DFT results

Crystal; Symmetry; System; Theory; Volume [Å³ per atom]
Sn2Pb2SSeTe2; R3m; 2 + 2 superlattice; r2SCAN; 30.4
hexagonal PuSn2; P6/mmm; -; PET-OMat-S (machine-learned potential); 26.2
monoclinic ZrSnS4; C2/m; -; r2SCAN+D3(BJ); 23.1
orthorhombic Nb2SeS; Pmm2; superlattice, 4/4 stacking; PET-OMat-S (machine-learned potential); 17.0